Computed values

formula & space group & method & result \\
\hline
KCdFe$_{2}$Br$_{8}$ & C2/m, no. 12 & r2SCAN+U+rVV10 & spontaneous magnetization 0.27 T; degree of spin polarisation at the Fermi energy -100 % \\
LaTiSn & P4/nmm, no. 129 & r²SCAN & spontaneous magnetization 0.051 T; degree of spin polarisation at the Fermi energy 9 % \\
Y5Pa2O12 & C2/m & r²SCAN & spontaneous magnetization 0.041 T \\
V$_{3}$Ru$_{3}$Pt$_{2}$ & Pmmm, no. 47 & r²SCAN & spontaneous magnetization 0.16 T; degree of spin polarisation at the Fermi energy 29 % \\
CuMnIn$_{2}$Te$_{4}$ & I$\bar{4}$2m, no. 121 & r2SCAN+rVV10 & spontaneous magnetization 0.19 T; degree of spin polarisation at the Fermi energy -72 % \\
Cu$_{2}$C$_{2}$N$_{3}$H$_{2}$Cl$_{2}$ & Imma, no. 74 & r²SCAN & spontaneous magnetization 0.081 T; degree of spin polarisation at the Fermi energy -100 % \\
Sc$_{2}$ZrNi$_{9}$ & P6$_{3}$/mmc, no. 194 & r²SCAN & spontaneous magnetization 0.073 T; degree of spin polarisation at the Fermi energy -26 % \\
KHgMn$_{2}$Cl$_{8}$ & P$\bar{1}$, no. 2 & r2SCAN+U+rVV10 & spontaneous magnetization 0.34 T; degree of spin polarisation at the Fermi energy 100 % \\